Simulation summary

tetragonal copper gallium tin telluride (CuGaSnTe₄) in I4̄ | MACE-MPA-0 (machine-learned potential) | lowest zone-center optical phonon frequency (negative if imaginary): 52.95 cm-1
orthorhombic indium antimonate in Cmcm | r2SCAN (remark: without LO-TO splitting) | maximum zone-center phonon frequency (no LO-TO splitting): 794 cm-1